Simulation summary

- PdSn2 (Fm-3m, No. 225): DFT (r2SCAN) bulk modulus B 90 GPa
- SiB2O5 (P2_12_12_1, No. 19): DFT (r2SCAN) bulk modulus B 158 GPa
- KSc2Ti2B6O2 (P-3m1, No. 164): DFT (r2SCAN) bulk modulus B 178 GPa
- Ta2Pt2C (P-3m1, No. 164): DFT (r2SCAN) bulk modulus B 241 GPa
- Na9CaZr24N36 (P2, No. 3): DFT (r2SCAN) bulk modulus B 134 GPa
- NaPrTe2 (Fd-3m, No. 227): r2SCAN+rVV10 bulk modulus B 33 GPa
- Nd2Ni2In (Immm): DFT (r2SCAN) bulk modulus B 80 GPa
- In3AsS3 (R-3m, No. 166): r2SCAN+rVV10 bulk modulus B 73 GPa
- Y2HfS5 (Pnma, No. 62): DFT (r2SCAN) bulk modulus B 92 GPa
- lead palladium oxide (PbPdO2) (Imma, No. 74): r2SCAN+rVV10 bulk modulus B 101 GPa
- Ba2Fe2OSe2F2 (I4/mmm, No. 139): DFT (r2SCAN) bulk modulus B 69 GPa
- Ge(SO4)(SeO3) (P-3, No. 147): r2SCAN+rVV10 bulk modulus B 39 GPa
- LaPt3Ga2 (P6/mmm): DFT (r2SCAN) bulk modulus B 160 GPa
- Mn5GeB2 (I4/mcm, No. 140): DFT (r2SCAN) bulk modulus B 126 GPa
- Ba4Sm2Cu5SbO14 (P4/mbm): DFT (r2SCAN) bulk modulus B 115 GPa
- Sr3Ge4 (Cmcm, No. 63): DFT (r2SCAN) bulk modulus B 40 GPa
- HgAl2S4 (P-42c, No. 112): r2SCAN+rVV10 bulk modulus B 46 GPa
- TaNiIn (F-43m, No. 216): DFT (r2SCAN) bulk modulus B 160 GPa
- Ti4GaGe (Pmma, No. 51): DFT (r2SCAN) bulk modulus B 135 GPa
- Li2CaLa2Ta2SiO12 (I41/acd): DFT (r2SCAN) bulk modulus B 122 GPa
- Gd2AlO3N (I4mm): DFT (r2SCAN) bulk modulus B 196 GPa
- GaMo7Si15AsO48 (P1, No. 1): r2SCAN+U bulk modulus B 113 GPa
- CaLaCu4 (C2/m): DFT (r2SCAN) bulk modulus B 59 GPa
- Ag2BeSiSe2S2 (Pc, No. 7): r2SCAN+rVV10 bulk modulus B 69 GPa
- NbCoSi (P-62m, No. 189): DFT (r2SCAN) bulk modulus B 217 GPa
- LiMgVO4 (I-4): r2SCAN+U bulk modulus B 50 GPa
- Zr36Au17C18P (P-6m2, No. 187): DFT (r2SCAN) bulk modulus B 156 GPa
- CaNi2Ga (Pmma, No. 51): DFT (r2SCAN) bulk modulus B 73 GPa
- Ir5Ge (C2/m, No. 12): DFT (r2SCAN) bulk modulus B 323 GPa
- Tl2WO4 (C2): r2SCAN+rVV10 bulk modulus B 29 GPa
- CsYAc2Sb2Te2 (R-3m, No. 166): r2SCAN+rVV10 bulk modulus B 39 GPa
- Zn13CrO14 (P1, No. 1): DFT (PBEsol) bulk modulus B 139 GPa